Calculated properties

NbYO$_{4}$ (P2/c), Ca-on-Y substitution (Ca$_\text{Y}$), 1 in 4 by LDA+U (remark: doubtful: the moment doesn't fit the electron count, so bands are partly filled on this k-mesh) → net spin moment of the cell 0.881 μB, largest spin moment on one atom 0.065 μB